| compound | symmetry | system | functional | remark | result |
|---|---|---|---|---|---|
| atomic Si on the Cu(110) surface | - | 1.8 Si atoms/nm², most stable site | RPBE on rescaled rev-vdW-DF2 geometries | the same calculation in rev-vdW-DF2 missed its lab check on pure metals | adsorption energy of Si referenced to solid Si, negative if exothermic -0.17 eV |
| Ru(0001), with a quarter layer of O in hcp hollows (2×2) | - | C atom (bonded to 2 H and 2 C) of intact adsorbed CpH, coverage 0.99 per nm² | PBEsol ΔSCF on r²SCAN+rVV10 geometries | not checked against measurements; a bond of the surface opens | core-level C 1s binding-energy shift (relative to C bonded to 2 H and 2 C in gaseous CpH, after adding the adsorbate-free surface's work function) -1.40 eV |
| Mo adatom on the Si-terminated (101) surface of C11b MoSi$_2$ | - | lowest-energy termination, no surface reconstruction | r²SCAN + transition-state theory with r²SCAN vibrations | this method missed its lab check on pure metals' adatoms; a lower path may exist; this ideal face wouldn't be stable in equilibrium | decimal logarithm of the defect diffusivity in cm²/s for surface migration across [010] at 300 °C -15.8 |
| β-Si$_3$N$_4$ | - | Mg$_{Si}$–O$_{i}$ pair, charge -1, spin 1/2, about Cs symmetry, nucleus: N with 2 Si at 1.64 to 1.65 Å and 1 Mg at 1.91 Å, 3.89 Å from the atom with the most spin | DD-PBE0 on HSE06 geometries | - | a$_{iso}$(¹⁴N) 2.05 MHz; nitrogen-14 anisotropic hyperfine parameter (A∥ − a)/2 0.68 MHz; C$_Q$(¹⁴N) 1.61 MHz; net spin within the atom's Voronoi cell 0.011 electrons |
| (10$\bar{1}$0) α-quartz SiO$_2$ bearing 7.6 vicinal OH groups per nm² | - | etch step (*O)2SiF2 + HF(g) + NH3(g) → (*O)SiF3 + *OH + NH3(g) (HF breaking the Si-O back bond, with NH3 as the proton's relay; once the site has reacted with 1 HF), cell area 1.31 nm² | HSE06-D3(BJ)//r²SCAN+rVV10 with a ωB97M-V cluster correction | r2SCAN+rVV10 missed its lab check on barriers; a lower path may exist; a proton is already shared or passed in the adsorbed state | intrinsic activation barrier (referenced to the adsorbed reactants) 1.10 eV |
| ZrN | Fm-3m | free-standing 1.78 nm thick (110) film, 11 atomic layers, 300 K, current along [1-10] | DFT (r2SCAN) | not checked against measurements; magnetic here, unlike the bulk, perhaps spuriously | width-normalised Sharvin conductance G$_{Sh}$/W 19.1 G₀/nm; ballistic conductance normalised to cross-sectional area 0.829 ×10¹⁵ S/m²; specific ballistic conductance (G/A) divided by its bulk value 0.735; ratio of electrical conductivity to that of the bulk for a common constant relaxation time 0.500; percentage of ballistic conductance carried by majority-spin electrons 50 % |
| GaP | - | Cd$_{Ga}$–O$_{P}$ pair, global-minimum configuration found for each charge state | hybrid DFT (HSE06) | not checked against measurements | ΔE$_f$ (q = -2, E$_F$ = E$_{VBM}$) at a hydrostatic volume change ΔV/V$_0$ = -1.5% -41 meV; ΔE$_f$ (q = -2, E$_F$ = E$_{VBM}$) at a hydrostatic volume change ΔV/V$_0$ = +1.5% 30 meV; change in defect formation energy at -2% biaxial strain in the (001) plane, most favorable orientation, charge state -2, Fermi level at the VBM -476 meV; change in defect formation energy at +2% biaxial strain in the (001) plane, most favorable orientation, charge state -2, Fermi level at the VBM -351 meV; formation enthalpy change of the defect in charge state -2 with uniaxial loading along [110] to -1% strain, preferred orientation, Fermi energy at the valence-band edge -192 meV; formation enthalpy change of the defect in charge state -2 with uniaxial loading along [110] to +1% strain, preferred orientation, Fermi energy at the valence-band edge -124 meV |
| 2H-CdS (P6₃mc) doped with In at 6.25% of the Cd sites (1.2×10²¹ In per cm³) | - | periodically repeated neutral impurity, at the pure host's r2SCAN+rVV10 lattice constants, SOC not included | HSE06 on r²SCAN geometries | not checked against measurements; unreliable, as the coarse k-mesh may polarize the carriers falsely | VBM exchange splitting ΔE$_{ex}$ (minority − majority) 0.016 eV; difference in conduction band edge energy between spin channels (minority minus majority) 0.237 eV |
| GaSb | - | Li$_{i}$ center | DD-RSH-CAM + a hydrogenic model with r²SCAN's band mass | an unsure finite-size correction; a lower state may be missing; spin-orbit coupling matters here, and is left out; this method missed its lab check | trap level E$_t$ − E$_v$ (1+/0) 1.01 eV; trap depth E$_c$ − E$_t$ (1+/0) 0.00 eV |
| amorphous InGaZn$_4$O$_7$ capped with amorphous HfO$_2$ | - | Hf atom (bonded to 5 O at 2.02 to 2.31 Å and 1 Ga at 3.13 Å; 2.0 Å from the defect's centre; 0.3 Å into the amorphous HfO2 from the interface) at an O vacancy (charge 0; 0.6 Å into the amorphous InGaZn4O7 from the interface) in a stack | r²SCAN ΔSCF on HSE06 geometries | atoms' shifts narrowly missed their lab check; one small model of the interface; the frozen core made Hf's shifts 21% too large in test molecules | change in the same atom's Hf 4f binding energy on introducing the defect -0.06 eV |
| gas-phase ligand exchange Ni(EtCp)2 + AlCl3 → Ni(EtCp)Cl + Al(EtCp)Cl2 | - | - | ωB97X-D3(BJ) | - | newly formed Ni–Cl bond distance in product 1 2.11 Å; Mayer bond order of the new Ni-Cl bond in the first product 0.99; Hirshfeld charge of Ni in the first product 0.25 e; length of the new aluminum–carbon bond in the second reaction product 2.18 Å; Mayer bond order of the second product's new aluminum–carbon bond 2.16; partial atomic charge of aluminum in the second product (Hirshfeld method) 0.45 e |
| zircon-type HfSiO$_4$ | - | Bi$_{Hf}$ center, total magnetization (μB): 1 for q = 0, 0 for q = -1 | DD-r²SCAN + one-dimensional multiphonon theory with HSE06 coupling | other routes probably dominate; such values missed their lab check badly, and real capture can be far faster | hole capture cross section by direct multiphonon emission at 300 K for the defect in charge state -1 3.6e-24 cm² |